DFT-r2SCAN predicts that an O atom (bonded to 4 In; 2.82 Å from the defect) at an O vacancy holding two H (charge 0; as two H on metals; the missing O was bonded to 2 In and 2 Zn; nearest metals Zn at 2.0 Å, In at 2.1 Å, In at 2.2 Å, Zn at 2.5 Å and Zn at 3.4 Å) in amorphous mixed oxide of indium, gallium and zinc in the atomic proportions 2:1:1 (remark: such values missed their lab check; a learned potential made the glass) has a nuclear quadrupole coupling constant C_Q of ¹⁷O of 2.27 MHz and an asymmetry parameter η of the electric field gradient tensor of 0.59.
LAK on r2SCAN geometries predicts that an O atom (bonded to 1 In and 2 Ga; to 2 In and 2 Ga without the defect; 3.35 Å from the defect) at an O vacancy (charge +2; the missing O was bonded to 3 Ga; nearest metals Ga at 1.7 Å, Ga at 2.1 Å, Ga at 2.7 Å, Ga at 2.7 Å and In at 3.3 Å) in a-InGaZnO4 (cooling rate 3 K/ps) (remark: such values missed their lab check; a learned potential made the glass; includes a lasting rearrangement of the glass) has a nuclear quadrupole coupling constant C_Q of ¹⁷O of 3.18 MHz.
LAK on r2SCAN geometries predicts that an O atom (bonded to 2 In and 1 Ga at 1.84 to 2.16 Å) in amorphous mixed oxide of indium, gallium and zinc in the atomic proportions 2:2:1 (quenched, defect-free, sample ID 4) (remark: such values missed their lab check; a learned potential made the glass) has a nuclear quadrupole coupling constant C_Q of ¹⁷O of 4.24 MHz.
LAK on r2SCAN geometries gives an O atom (bonded to 3 In; 3.18 Å from the defect) at an O vacancy holding one H (charge -1; as H on metal; the missing O was bonded to 3 In; nearest metals In at 1.4 Å, In at 2.1 Å, In at 2.3 Å, Zn at 2.9 Å and Zn at 3.3 Å) in amorphous mixed oxide of indium, gallium and zinc in the atomic proportions 4:2:3 (remark: such values missed their lab check; a learned potential made the glass; it may ionize in a larger cell; metals trap two of the electrons, and in HSE06 such forms are almost never as stable as charge +1; the sign means little, as η is near 1) a nuclear quadrupole coupling constant C_Q of ¹⁷O of -3.44 MHz.
DFT-r2SCAN gives an O atom (bonded to 1 In and 3 Zn; 3.07 Å from the defect) at interstitial H (charge -1; as H on metal; nearest metals Zn at 1.6 Å, Zn at 1.8 Å, Zn at 1.8 Å, Zn at 2.5 Å and Zn at 3.3 Å) in amorphous In-Zn oxide (In:Zn = 1:3) (remark: such values missed their lab check; a learned potential made the glass; usually not the lowest form at this charge) a nuclear quadrupole coupling constant C_Q of ¹⁷O of 2.59 MHz and an asymmetry parameter η of the electric field gradient tensor of 0.28.
DFT-r2SCAN predicts that an O atom (bonded to 2 Ga and 1 Zn at 1.85 to 1.99 Å) in amorphous Ga-Zn-O with Ga:Zn = 1:1 (quenched, defect-free, sample ID 1) (remark: such values missed their lab check; a learned potential made the glass) has a nuclear quadrupole coupling constant C_Q of ¹⁷O of -5.05 MHz and an asymmetry parameter η of the electric field gradient tensor of 0.69.
DFT-r2SCAN gives an O atom (bonded to 3 In and 1 Zn; 3.06 Å from the defect) at interstitial H (charge +1; as a hydroxyl; nearest metals Ga at 2.4 Å, In at 2.6 Å, In at 2.7 Å, In at 2.9 Å and In at 3.0 Å) in amorphous mixed oxide of indium, gallium and zinc in the atomic proportions 1:2:1 (remark: such values missed their lab check; a learned potential made the glass) a nuclear quadrupole coupling constant C_Q of ¹⁷O of -3.14 MHz and an asymmetry parameter η of the electric field gradient tensor of 0.17.
HSE06 on r2SCAN geometries predicts that an O atom (bonded to 4 In; 3.04 Å from the defect) at an O vacancy holding one H (charge +1; as H on metal; the missing O was bonded to 2 In, 1 Ga and 1 Zn; nearest metals In at 2.1 Å, Ga at 2.1 Å, In at 2.2 Å, Zn at 2.4 Å and Zn at 3.4 Å) in amorphous mixed oxide of indium, gallium and zinc in the atomic proportions 4:1:1 (remark: such values missed their lab check; a learned potential made the glass) has a nuclear quadrupole coupling constant C_Q of ¹⁷O of 2.64 MHz.
LAK on r2SCAN geometries gives an O atom (bonded to 3 In; 3.12 Å from the defect) at an O vacancy (charge 0; the missing O was bonded to 2 In and 1 Ga; nearest metals In at 1.7 Å, In at 1.9 Å, Ga at 2.3 Å, In at 3.3 Å and In at 3.7 Å) in amorphous mixed oxide of indium, gallium and zinc in the atomic proportions 3:1:2 (remark: such values missed their lab check; a learned potential made the glass; it may ionize in a larger cell) a nuclear quadrupole coupling constant C_Q of ¹⁷O of 5.69 MHz.